DFT results

compound, space group, system, method, result
CuPdTe4, P2/m, (111) surface, r²SCAN, E_vac − EF 4.62 eV
orthorhombic BiLa3Ni3, Cmcm, -, r²SCAN+rVV10, elastic shear modulus 17 GPa; E 48 GPa